| Formula | Space group | Method | Remark | Result | experimental value |
|---|---|---|---|---|---|
| cubic lithium oxide Li2O | Fm-3m | HSE06+BSE | - | RI at 589 nm (incl. excitons) 1.786 | refractive index 1.644 (at 589.3 nm, 293 K) |
| trigonal LaZrSbO6 | P312 | HSE06+BSE | doubtful | binding energy of the lowest Q = 0 exciton 0.609 eV; RI at 589 nm (incl. excitons) 1.994 | - |
| BaSnN2 | I-42d | LAK | - | theoretical Eg^dir 2.343 eV | - |
| tetragonal Fe-Pd-Al compound FePd3Al4 | P4/mmm | PBEsol | - | lowest zone-centre optic mode frequency (negative when imaginary) 82.23 cm-1 | - |
| monoclinic yttrium gallium aluminum nitride YGaAl2N4 | Cm | PBEsol | - | harmonic mean of the directional hole effective masses 1.726 m_0; Hill shear modulus 56.95 GPa; aggregate Young's modulus Y (VRH) 152.8 GPa; νH 0.341; aggregate compressional wave velocity VP 7.260 km s⁻¹ | - |
| rhombohedral lithium cadmium zinc antimonide Li2CdZnSb2 | R3m | PBEsol | - | harmonic mean of the directional hole effective masses 0.094 m_0; Hill shear modulus 25.46 GPa; aggregate Young's modulus Y (VRH) 64.23 GPa; elastic constant C11 81.98 GPa; elastic constant C12 27.21 GPa | - |
| tetragonal lithium yttrium sulfide LiYS2 | P4/mmm | PET-MAD-S 1.6 (machine-learned potential) | - | ΔHf -2.09 eV atom⁻¹ | - |
| MgZnCdSe2Te | P1 | PBEsol | - | B0 49 GPa | - |
| tetragonal CsRb3N6I2 | P4 | rMS-RPBEl | doubtful | harmonic mean of the directional hole effective masses 4.502 m_0 | - |
| hexagonal tungsten boride WB4 | P63/mmc | sX-LDA | - | theoretical band gap 0.00 eV | - |
| trigonal lanthanum carbide La2C | P-3m1 | r²SCAN+D3(BJ)-ATM | - | DOS within ~0.2 eV of EF 0.621 states/eV per atom; mean Fermi velocity ⟨vF⟩ 3.435 10⁵ m/s; orientationally averaged unscreened plasma frequency 2.915 eV; unscreened plasma energy in the basal plane 2.986 eV; c-axis unscreened plasma energy 2.770 eV; directionally averaged resistivity–mean free path product 25.14 10⁻¹⁶ Ω m² | - |
| monoclinic ordered Mg0.5Hg0.5Te | C2/m | PBEsol | without LO-TO splitting | highest optical phonon frequency at Γ 221 cm-1 | - |